{"compound": "tetragonal LiMnO2", "space_group": "I41/amd", "method": "r2SCAN+U shifted to the HSE06 gap", "refractive index at 589 nm (across c)": 2.20, "refractive index at 589 nm (along c)": 1.88}